- bare Rh(111), surface Rh atom (bonded to H and 9 Rh, and to Ge of the adsorbate; 0.1 Å above the adsorbate-free surface's top heavy atom; one of 3 alike) beside reacted GeH4 (split into GeH (on Rh) and 3 × H (on Rh)), coverage 1.01 per nm²: r2SCAN ΔSCF on r2SCAN+rVV10 geometries (remark: its lab check passed, but had no case like this; other products may be lower) Fermi-referenced Rh 3d5/2 XPS binding energy calibrated to a single measured peak 307.04 eV, Rh 3d5/2 relative binding energy (substrate line set to zero) -0.18 eV, initial-state part of BE(Rh 3d5/2) − BE(substrate Rh 3d5/2) -0.41 eV, Rh 3d5/2 final-state shift vs. the substrate line 0.23 eV